Calculated properties

PET-OMat-S (machine-learned potential) run on Na₄GaBr₅ (C2/m) finished: Hill-averaged shear modulus GH = 10.30 GPa, Hill Young's modulus EH = 26.12 GPa, νH = 0.268, vL (polycrystal) = 3.155 km/s, polycrystalline transverse sound velocity = 1.776 km/s, elastic-constant Debye temperature TD = 192.5 K
SevenNet-l3i5 (machine-learned potential) run on Sr₆ZnGa (Cmmm) finished: Hill-averaged shear modulus GH = 11.04 GPa, Hill Young's modulus EH = 27.30 GPa, νH = 0.237, vL (polycrystal) = 3.180 km/s, polycrystalline transverse sound velocity = 1.867 km/s, elastic-constant Debye temperature TD = 175.4 K
PET-OMat-S (machine-learned potential) run on La₃MnSb₅ (P6₃/mcm) finished: Hill-averaged shear modulus GH = 17.15 GPa, Hill Young's modulus EH = 45.65 GPa, elastic stiffness coefficient c11 = 75.32 GPa, elastic stiffness coefficient c12 = 46.01 GPa, elastic stiffness coefficient c13 = 21.66 GPa, elastic stiffness coefficient c33 = 78.13 GPa
SevenNet-0 (machine-learned potential) run on ferrous sulfide (FeS) (P6₃/mmc) finished: Hill-averaged shear modulus GH = 39.53 GPa, Hill Young's modulus EH = 102.8 GPa, elastic stiffness coefficient c11 = 154.7 GPa, elastic stiffness coefficient c12 = 100.9 GPa, elastic stiffness coefficient c13 = 53.52 GPa, elastic stiffness coefficient c33 = 96.86 GPa